Simulation summary

We ran r2SCAN meta-GGA on trigonal Co2In2Ge (P-3m1, no. 164) and found that its formation energy is 0.04 eV per atom.